bare (100) facet of NiO, reaction Ni* + AlCl3(g) → [1 Al in Ni's place, with 1 Cl adsorbed]* + NiCl2(g) at a top Ni atom (originally bonded to 5 O), 1.38 nm² cell | ωB97M-V//r2SCAN+rVV10 (remark: not checked against measurements) | reaction energy of the conversion: -1.14 eV
(110) face of rutile SnO₂ without adsorbates, reaction Sn* + 2 Al(CH3)3(g) → [2 Al in Sn's place, with 2 CH3 adsorbed]* + Sn(CH3)4(g) at a top Sn atom (originally bonded to 5 O), 1.29 nm² cell | HSE06-D3(BJ)//r2SCAN+rVV10 (remark: not checked against measurements; a state may be metastable; sensitive to the slab's thickness) | reaction energy of the conversion: -8.02 eV
bare bixbyite-type In₂O₃(111), reaction In* + SiF4(g) → [1 Si in In's place, with 1 F adsorbed]* + InF3(g) at a top In atom (originally bonded to 5 O), 1.78 nm² cell | RPBE//r2SCAN+rVV10 (remark: not checked against measurements) | reaction energy of the conversion: 2.16 eV
uncovered amorphous HfO₂ surface, reaction Hf* + TiF4(g) → [1 Ti in Hf's place]* + HfF4(g) at a top Hf atom (originally bonded to 5 O), 1.19 nm² cell | RPBE//r2SCAN+rVV10 (remark: not checked against measurements; one patch of a glass that a learned potential made) | reaction energy of the conversion: 0.19 eV
bare MgO(100), reaction Mg* + Ga(CH3)3(g) → [1 Ga in Mg's place, with 1 CH3 adsorbed]* + Mg(CH3)2(g) at a top Mg atom (originally bonded to 5 O), 1.41 nm² cell | ωB97M-V//r2SCAN+rVV10 (remark: not checked against measurements) | reaction energy of the conversion: 2.76 eV
bare bixbyite-type Y₂O₃(111), reaction Y* + Ga(CH3)3(g) → [1 Ga in Y's place]* + Y(CH3)3(g) at a top Y atom (originally bonded to 5 O), 1.94 nm² cell | r2SCAN+rVV10 (remark: not checked against measurements) | reaction energy of the conversion: 5.67 eV
bare (100) facet of CaO, reaction Ca* + BCl3(g) → [1 B in Ca's place, with 1 Cl adsorbed]* + CaCl2(g) at a top Ca atom (originally bonded to 5 O), 1.37 nm² cell | ωB97M-V//r2SCAN+rVV10 (remark: not checked against measurements) | reaction energy of the conversion: -1.29 eV
bare (01-12) facet of Cr₂O₃, reaction Cr* + AlCl3(g) → [1 Al in Cr's place]* + CrCl3(g) at a top Cr atom (originally bonded to 5 O), 1.32 nm² cell | HSE06-D3(BJ)//r2SCAN+rVV10 (remark: not checked against measurements) | reaction energy of the conversion: 0.14 eV
clean (010) facet of β-Ga₂O₃, reaction Ga* + SiCl4(g) → [1 Si in Ga's place, with 1 Cl adsorbed]* + GaCl3(g) at a top Ga atom (originally bonded to 3 O), 1.37 nm² cell | r2SCAN+rVV10 (remark: not checked against measurements; the surface is metastable, as it has a lower form) | reaction energy of the conversion: -3.12 eV
bare amorphous Al2O3, reaction Al* + HfCl4(g) → [1 Hf in Al's place, with 1 Cl adsorbed]* + AlCl3(g) at a top Al atom (originally bonded to 3 O), 1.11 nm² cell | rev-vdW-DF2//r2SCAN+rVV10 (remark: not checked against measurements; one patch of a glass that a learned potential made) | reaction energy of the conversion: -0.05 eV
bare bixbyite-type Sc₂O₃(111), reaction Sc* + Al(CH3)3(g) → [1 Al in Sc's place]* + Sc(CH3)3(g) at a top Sc atom (originally bonded to 5 O), 1.67 nm² cell | RPBE//r2SCAN+rVV10 (remark: not checked against measurements) | reaction energy of the conversion: 2.81 eV
amorphous SiO₂ with 1.4 free OH per nm², reaction Si* + TiF4(g) → [1 Ti in Si's place]* + SiF4(g) at a top Si atom (originally bonded to 4 O), 1.45 nm² cell | HSE06-D3(BJ)//r2SCAN+rVV10 (remark: not checked against measurements; one patch of a glass that a learned potential made; the site is in a strained three-membered ring; the surface is metastable, as it has a lower form) | reaction energy of the conversion: -0.46 eV
bare rutile TiO2(110), reaction Ti* + 2 BBr3(g) → [2 B in Ti's place, with 2 Br adsorbed]* + TiBr4(g) at a top Ti atom (originally bonded to 5 O), 1.15 nm² cell | rev-vdW-DF2//r2SCAN+rVV10 (remark: not checked against measurements; sensitive to the slab's thickness) | reaction energy of the conversion: -3.65 eV
bare (10-10) face of hexagonal wurtzite ZnO, reaction Zn* + TaF5(g) → [1 Ta in Zn's place, with 3 F adsorbed]* + ZnF2(g) at a top Zn atom (originally bonded to 3 O), 1.34 nm² cell | rev-vdW-DF2//r2SCAN+rVV10 (remark: not checked against measurements) | reaction energy of the conversion: -0.27 eV
pristine hexagonal La₂O₃(0001), reaction La* + B(CH3)3(g) → [1 B in La's place]* + La(CH3)3(g) at a top La atom (originally bonded to 6 O), 1.20 nm² cell | HSE06-D3(BJ)//r2SCAN+rVV10 (remark: not checked against measurements) | reaction energy of the conversion: 5.63 eV
ZrO₂(-111) (monoclinic phase, bare surface), reaction Zr* + SiBr4(g) → [1 Si in Zr's place]* + ZrBr4(g) at a top Zr atom (originally bonded to 6 O), 1.33 nm² cell | ωB97M-V//r2SCAN+rVV10 (remark: not checked against measurements) | reaction energy of the conversion: 0.87 eV